Si0.5Ge0.5(100)-(2×1) with one Cl per dimer atom, etch step Cl(g) → Cl (on the site's own Ge), with none of the surface's bonds parted, though Ge-Ge is stretched to 3.0 Å (the first reaction of Cl• near the Ge-Si dimer bond of (*Ge)2(*SiCl)GeCl), initial Ge coordination: Cl at 2.16, Ge at 2.44, Ge at 2.45, Si at 2.47 Å, lateral cell area 1.22 nm² by r²SCAN+rVV10 (remark: its electronic state is in doubt; one random arrangement of the alloy; the etchant has already bound at the start; the saddle may be that of another motion) => Ge-Cl separation at the saddle point (bond formed in the reaction) 2.54 Å, lower bound on the imaginary-mode wavenumber of the transition state 122 cm-1